1. CH₃O* → CH₃* + O* on Co/Si-terminated CoSi(100): rev-vdW-DF2 (remark: this method missed its lab check) transition-state energy relative to the adsorbed reactant 1.47 eV
2. ZrO₂:Mg (Pca2₁, 3.12% cation-site substitution, 1.56% of O sites vacant for charge balance), (111) film, +2% biaxial strain, Zr₃₁MgO₆₃ SQS cell, homogeneous polarization switching via the tetragonal phase: PBEsol (remark: not checked against measurements) energy barrier for polarization reversal 20.0 meV per formula unit, ΔE between final and initial polarization states, E_final − E_initial, with dopants kept on their original sites 4.5 meV per formula unit, Ps = ΔP/2 along the c axis 44.1 μC/cm²
3. clean TiN(100), reaction [C4H7O]* + MoO2Cl2 → Cl* + [C4H7O]MoO2Cl* at a full inhibitor layer of butanal (bound by butanal → C4H7O* + ½ H2; 5.6 per nm²), slab cell with a surface area of 1.78 nm²: optB88-vdW//r2SCAN+rVV10 (remark: not checked against measurements) ΔE_rxn (separated reactants → adsorbed products) -1.39 eV
4. amorphous In-Ga-Zn-O (In:Ga:Zn = 2:3:1), O atom (bonded to 1 In, 2 Ga and 1 Zn at 1.84 to 2.25 Å), quenched structure 2, no defects: r2SCAN with semicore states (remark: such values missed their lab check; a learned potential made the glass) oxygen-17 quadrupolar coupling C_Q 3.00 MHz
5. bare Mo(110), reaction Mo(NMe2)4 → C8H23MoN4* + H* (by C-H scission; Mo(NMe2)4 = tetrakis(dimethylamido)molybdenum) at a full inhibitor layer of aniline (bound by aniline → C6H6N* + ½ H2; 2.6 per nm²), 1.54 nm² cell: r2SCAN+rVV10 (remark: an unconfirmed saddle; the inhibitors move aside, over an unknown barrier) Bader charge of the reacting C atom at the transition state 0.39 e, Bader charge of the reacting H atom at the transition state -0.34 e
6. perovskite SrTiO3 with 1 Ba for Sr in 4 formula units, (111) film at 0% biaxial strain, space group Pm, pseudocubic axes a ≤ b ≤ c: PBEsol (remark: the same calculation in r2SCAN+rVV10 missed its lab check; for one orientation of the dopants; the cell is polar, so this may be a frozen ferroelectric's response; r2SCAN+rVV10 missed a lab check of how strain shifts anatase's soft mode; omits the quantum motion that keeps real SrTiO3 non-polar) soft-mode frequency along the a axis 88 cm-1, soft-mode frequency ωs in the b direction 96 cm-1, soft-mode wavenumber along c 96 cm-1, ratio of the soft-mode dielectric strength to the ionic permittivity along a 0.65, Δε_soft/ε_ion along b 0.31, fractional soft-mode contribution to ε_ion along c 0.31
7. Σ41 (443)[1-10] symmetric tilt grain boundary in CsCl-type IrAl: r²SCAN (remark: not checked against measurements; may depend on the cell's size) excess energy of the grain boundary per unit area 1.475 J/m^2, interface excess volume per area 0.53 angstrom
8. amorphous SiCN:H with a hydrogen content of 39 at.% (simulation cell Si₃₆N₂₂C₂₈H₅₄), reaction Si-N + H2O → Si-OH + H-N of one molecule with one Si-N bond, single site selected for low TS energy: bond length 1.77 Å, attacked Si bound to 2 N and 2 C, leaving N bound to 1 H and 2 Si at 116° and 118° to the breaking bond: r2SCAN+rVV10 (remark: the glass is a bond-switching model; leaves out any barrier to the bond's final parting) ZPE correction to the TS energy (relative to the gas-phase molecule and the empty glass) 0.01 eV
9. amorphous-phase ZrSiO₄, over 5 realizations of a 108-atom cell: PBE0-D3(BJ) on r2SCAN+rVV10 geometries (remark: a learned potential made the glass) calculated median energy gap at the Gamma point, counting tail states 6.26 eV
10. clean (100) surface of silicon with buckled dimers in a p(2×2) arrangement, one impact of a neutral 25 eV Ar atom, incident perpendicular to a 0 K slab, targeted 0.1 Å from the uppermost Si atom, undeflected path passing 0.10 Å from a top Si atom and 1.82 Å from one 1.4 Å below the top, at the instant of peak force on the projectile: RPBE on r2SCAN geometries (remark: not checked against measurements; one trajectory, not a mean) potential energy relative to the slab at rest and the projectile at infinity 10.27 eV
11. one Br atom on free-standing monolayer h-BN with a divacancy: rev-vdW-DF2 on r2SCAN+rVV10 geometries (remark: r2SCAN+rVV10 missed the one such barrier measured; bonds of the sheet break open; only between two bound sites, not for getting free; leaving the opening costs more; partly strain, at r2SCAN+rVV10's lattice constant) penetration barrier through the sheet from the landing site 0.72 eV
12. bare Ru(0001), reaction BuSH → SBu* + H* (by S-H scission; BuSH = butanethiol), 1.01 nm² cell, gas at 10 Pa: transition-state theory on optB88-vdW//r2SCAN+rVV10 (remark: r2SCAN+rVV10 missed its lab check on sticking probabilities) base-10 logarithm of the per-site net rate in s⁻¹ at 150 °C, assuming no competing reactions 4.4, base-10 logarithm of the per-site net rate in s⁻¹ at 250 °C, assuming no competing reactions 4.4, base-10 logarithm of the per-site net rate in s⁻¹ at 350 °C, assuming no competing reactions 4.3, base-10 logarithm of the per-site net rate in s⁻¹ at 450 °C, assuming no competing reactions 4.3
13. a-InGaZnO₄ at a low density of 4.75 g/cm³, O atom (bonded to 1 In, 1 Ga and 1 Zn at 1.84 to 2.09 Å) (the lower in coupling of 2 such), quenched structure 2, no defects: LAK on r2SCAN geometries (remark: such values missed their lab check; a learned potential made the glass) oxygen-17 quadrupolar coupling C_Q -3.20 MHz
14. bare W(110), MoF6 adsorbed on a full inhibitor layer of butanethiol (bound by BuSH → C4H9* + S* + ½ H2; 2.7 per nm²), less one molecule per cell,, 1.48 nm² cell: optB88-vdW//r2SCAN+rVV10 (remark: not checked against measurements) adsorption energy for molecular (undissociated) adsorption, negative if favorable -3.04 eV
15. monoclinic hafnium(IV) oxide in P2₁/c, #14, interstitial tantalum, atoms exchanged with reservoirs of the pure elements: r2SCAN with HSE06 band edges (remark: a lower state may be missing; an unsure finite-size correction; not checked against measurements) energy of defect formation with the Fermi level at the gap centre 3.09 eV, q minimizing the formation energy E_f(q) at EF = Eg/2 above the VBM 4 e
16. zinc-blende GaAs in F-43m, vacancy of Ga, charge -1, spin 1, about C3v symmetry, nucleus: As with 4 Ga at 2.45 to 2.48 Å, 4.13 Å from the atom with the most spin, mean of 6 alike: DD-PBE0 on HSE06 geometries (remark: probably depends on the cell's size; the isotropic part lacks core polarization) A_iso(⁷⁵As) 6.21 MHz, ⁷⁵As anisotropic hyperfine constant b (A∥ = a + 2b) 8.44 MHz
17. gaseous BH(PH3), name: hydrido(phosphine)boron: ωB97M-V//ωB97X-D3(BJ) cation relaxation energy (E_relaxed − E_neutral geometry) -0.29 eV, anion relaxation energy (E_relaxed − E_neutral geometry) -0.25 eV
18. dissociation of rearranged RhOI₂⁺ into RhI₂ and O⁺ in the gas phase: ωB97M-V//ωB97X-D3(BJ) (remark: not checked against measurements; unsure, as CCSD(T) disagrees; a ground state's spin is unsure) 0 K dissociation energy 7.96 eV
19. α-cristobalite SiO₂(101) with 4.9 single Si-OH groups per nm², reaction O-H* + BCl3 → O-BCl2* + HCl (first ligand exchange), lateral cell area of 1.63 nm²: ωB97M-V//r2SCAN+rVV10 with a CCSD(T) cluster correction (remark: r2SCAN+rVV10 missed its lab check on barriers; a lower path may exist; other bonds change too) relative energy of the transition state (zero = separated reactants) -0.26 eV, reverse activation energy from the adsorbed products 0.79 eV
20. Si2N2O, recoiling O atom, sinoite structure, axes c < b < a, bonded to 2 Si, 200-atom cell at 0 K, kicked along [-0.25 0.08 -1], 75° from pointing at a bonded neighbour, on a line that passes 0.5 Å from the Si atom 4.8 Å ahead: r2SCAN molecular dynamics (remark: this method missed its lab check in oxides; from the kinematics of one head-on collision with a free atom) threshold Xe ion energy for any lasting displacement damage 26.9 eV, minimum incident electron energy to transfer the threshold displacement energy (any surviving defect) 70.9 keV
21. amorphous Si₃N₄ with 4.3 NH₂ and 4.3 NH per 100 Å² of surface, reaction NH2* + phenol → OPh* + NH3, slab cell with a surface area of 1.16 nm²: rev-vdW-DF2//r2SCAN+rVV10 (remark: r2SCAN+rVV10 missed its lab check on barriers; its edge-sharing tetrahedra may be unusually reactive; one patch of a glass that a learned potential made; the slab has a lower form) activation energy from the adsorbed state 1.13 eV, ΔETS (vs. separated reactants) 0.12 eV
22. solid Ti(C4H12AsClN2)(NMe2)Cl3 (C4H12AsClN2 has SMILES CN(C)[As](Cl)N(C)C), molecular crystal in the P21/c structure, primitive cell of 4 formula units: rev-vdW-DF2 volumetric mass density 1.810 g/cm³, unique-axis cell parameter 15.632 angstrom
23. monoclinic gallium sesquioxide, magnesium replacing gallium, ground-state configuration in each charge state: HSE06 (remark: not checked against measurements) hydrostatic strain-induced shift in formation energy for charge state q = -1 at ΔV/V = -1.5%, with EF at the valence band maximum 52 meV, hydrostatic strain-induced shift in formation energy for charge state q = -1 at ΔV/V = +1.5%, with EF at the valence band maximum -55 meV, E_form(ε_biax = -2%) − E_form(ε_biax = 0), (001) plane, q = -1, EF = EV 92 meV, E_form(ε_biax = +2%) − E_form(ε_biax = 0), (001) plane, q = -1, EF = EV -219 meV, ΔEf (q = -1, EF = E_VBM) at -1% strain under uniaxial stress along [100] 14 meV, ΔEf (q = -1, EF = E_VBM) at +1% strain under uniaxial stress along [100] -17 meV
24. H-terminated Si(001)-(2×1) except at the reaction site, reaction PH2* + H* → PH* + H2(g) (elimination from an adsorbed fragment; the group's H leaves with the other site's H) at the two atoms of one dimer (Ge-PH2 and Ge-H), lateral cell area of 2.36 nm²: RPBE//r2SCAN+rVV10 (remark: not checked against measurements) reaction energy to infinitely separated products (best site among those sampled) 0.93 eV
25. loss of one H atom from adsorbed CH₃CH₂CH₂CH₂ to the surface, forming CH₃CH₂CH₂CH* and H*, on Si-terminated Mo₃Si(110): harmonic transition-state theory on optB88-vdW//rev-vdW-DF2 (remark: the same calculation in rev-vdW-DF2 missed its lab check on barriers) log10 k_fwd (s⁻¹) at 200 °C 3.2, log10 k_fwd (s⁻¹) at 300 °C 5.0, log10 k_fwd (s⁻¹) at 400 °C 6.3, log10 of the reverse rate constant in s⁻¹ at 300 °C, per site at unit coverages 11.7
26. gas-phase dissociation TiCp2Me2 → TiCp2Me + CH3: r2SCAN-D4//ωB97X-D3(BJ) (remark: not checked against measurements) bond strength (BDE, 0 K) 1.68 eV
27. α-diantimony tritelluride, zinc replacing antimony, atoms exchanged with reservoirs of the pure elements: HSE06 (remark: an unsure finite-size correction; not checked against measurements) energy of defect formation with the Fermi level at the gap centre -0.70 eV, q minimizing the formation energy E_f(q) at EF = Eg/2 above the VBM -1 e, formation energy in the -1 charge state with the Fermi level at the valence band maximum -0.48 eV
28. second transition state in the aqueous cleavage of the Si-O bond of Si(NH2)(OH)2-OSiH3 (a cluster model of silicon oxynitride) by water (helped by H3PO4), 3 further explicit waters, etchant at 1 mol/L, associative path; at this point: H transfer: B3LYP-D4/C-PCM Si–O(leaving group) distance 1.654 angstrom, absolute value of the imaginary frequency 514 cm-1
29. amorphous SiC:H with a hydrogen content of 42 at.% (simulation cell Si₄₀C₄₄H₆₀), reaction Si-Si + NH3 → Si-NH2 + H-Si of one molecule with one Si-Si bond, at one 2.39 Å bond picked for a low product, with the attacked Si bonded to 1 H, 2 C and 1 Si, and the leaving Si to 2 C and 2 Si at angles of 95°, 115° and 130° to the bond: transition-state theory on r2SCAN+rVV10 (remark: not checked against measurements; the glass is a bond-switching model; other bonds change too; may be several orders of magnitude too high; no tunnelling or back reaction) log10 of the rate constant in s⁻¹ from the pre-reaction complex at 25 °C -41.4, log10(r/s⁻¹) for the per-bond rate r at 25 °C and an equilibrium gas pressure of 1 bar -49.1
30. the reaction SiH2Cl2* → SiH2Cl* + Cl* on Ru/Si-terminated CsCl-type RuSi(110): harmonic transition-state theory on r2SCAN+rVV10//rev-vdW-DF2 (remark: the same calculation in rev-vdW-DF2 missed its lab check on barriers; it probably has a faster way to split) log10 k_fwd (s⁻¹) at 200 °C 1.9, log10 k_fwd (s⁻¹) at 300 °C 3.8, log10 k_fwd (s⁻¹) at 400 °C 5.2, log10 of the reverse rate constant in s⁻¹ at 300 °C, per site at unit coverages 6.8, log10 of the probability of reaction per surface impingement from the gas at 300 °C 0.0
31. Zn+Zr co-substituted AlN in the zinc blende structure (cation site fractions: Zn 8.33%, Zr 8.33%), no applied stress, one SQS realization with cell contents Al₄₀Zn₄Zr₄N₄₈: HSE06 on r2SCAN+rVV10 geometries (remark: not checked against measurements) valence-band maximum relative to that of the wurtzite phase, aligned at the anions 0.25 eV, conduction-band offset relative to the wurtzite phase, aligned at the anions -0.24 eV
32. clean In-adatom InN(0001)-(2×2) surface, neutral Mg atom on In's site, lateral cell area of 1.30 nm²: r2SCAN+rVV10 (remark: includes a rearrangement of the surface; the polar slab has an unscreened field) Bader charge of the Mg atom (in the top atomic layer (a site that bears an adatom)) 1.68 e